DFT results

formula & space group & system & method & remark & result \\
\hline
hexagonal Ti2AlN & #194 & osmium diffusing by the vacancy mechanism, on Al's site, paired with a vacancy of Al & DFT-r2SCAN & this method missed its lab check & diffusion activation energy at constant vacancy concentration 1.05 eV \\
amorphous SiOCN with 11% H (modelled as Si40O40N18C10H14) & - & one NO molecule, at one cell's bottleneck, in a ring of 8 Si, 2 C, 1 N and 5 O atoms, centred 1.96 Å from the nearest atom of the undisturbed glass, closest contact N to H 2.33 Å & PBE0-D3(BJ) on r2SCAN+rVV10 geometries & not checked against measurements; the glass is a bond-switching model; the search can miss sites where the gas takes an electron or reacts & activation energy of permeability (peak of the lowest-barrier path across the glass, gas-phase reference) 0.82 eV; migration energy Em (deepest site to the peak of the lowest-barrier path across the glass) 1.16 eV \\